Calculated properties

ωB97M-V//ωB97X-D3(BJ) gives the gas-phase dissociation SiH2(NCO) → SiH(NCO) + H (remark: not checked against measurements) a ΔE_diss(0 K) of 2.40 eV. B2GP-PLYP-D3(BJ)//ωB97X-D3(BJ) predicts that the gas-phase dissociation AsO2I → AsO2 + I (remark: not checked against measurements) has a ΔE_diss(0 K) of 1.57 eV. ωB97M-V//ωB97X-D3(BJ) predicts that the gas-phase dissociation Si(OH)3(OEt) → Si(OH)3 + OEt (remark: not checked against measurements; a structure keeps a stray imaginary mode) has a ΔE_diss(0 K) of 5.31 eV. ωB97M-V//ωB97X-D3(BJ) gives the gas-phase dissociation SnMeCl → SnCl + CH3 (remark: not checked against measurements) a ΔE_diss(0 K) of 2.37 eV. r2SCAN-D4//ωB97X-D3(BJ) gives cleavage of the VOF–O bond in gas-phase VO2F (remark: not checked against measurements) a ΔE_diss(0 K) of 6.13 eV. r2SCAN-D4//ωB97X-D3(BJ) predicts that the gas-phase dissociation GaMe2(CF3) → GaMe2 + CF3 (remark: not checked against measurements) has a ΔE_diss(0 K) of 3.05 eV. B2GP-PLYP-D3(BJ)//ωB97X-D3(BJ) gives the gas-phase dissociation MoO(NMe2)2 → MoO(NMe2) + NMe2 (remark: not checked against measurements) a ΔE_diss(0 K) of 3.50 eV. B2GP-PLYP-D3(BJ)//ωB97X-D3(BJ) gives the unimolecular gas-phase decomposition of Au(OH) to Au + OH (remark: not checked against measurements) a ΔE_diss(0 K) of 2.31 eV. r2SCAN-D4//ωB97X-D3(BJ) gives cleavage of the YCl2(OH2)–Cl bond in gas-phase YCl3(OH2) (remark: not checked against measurements) a ΔE_diss(0 K) of 5.56 eV. ωB97M-V//ωB97X-D3(BJ) predicts that cleavage of the CI2–I bond in gas-phase CI3 (remark: not checked against measurements) has a ΔE_diss(0 K) of 1.87 eV. r2SCAN-D4//ωB97X-D3(BJ) predicts that the gas-phase dissociation HOI → IO + H (remark: not checked against measurements) has a ΔE_diss(0 K) of 3.88 eV. B2GP-PLYP-D3(BJ)//ωB97X-D3(BJ) predicts that cleavage of the SiF2–Cl bond in gas-phase SiF2Cl (remark: not checked against measurements) has a ΔE_diss(0 K) of 2.63 eV.